Crystal, Symmetry, Functional, Result
F₇InSr₂, P2₁/c, r2SCAN, single-crystal elastic constant C46 1.8 GPa
CuGeMg₂, P2₁/m, r2SCAN, D(EF) 0.28 per eV per atom
LaZr3N4, P63/mmc, r2SCAN, N_5d(EF) of La in states/(eV·La atom) 0.44; N_4f(EF) of La in states/(eV·La atom) 0.13; N_4d(EF) of Zr in states/(eV·Zr atom) 0.46; N_2p(EF) of N in states/(eV·N atom) 0.089
AlCaGe, P6₃/mmc, r2SCAN, L* value 75; a* coordinate in CIELAB color space 2; b* value -1; C* 2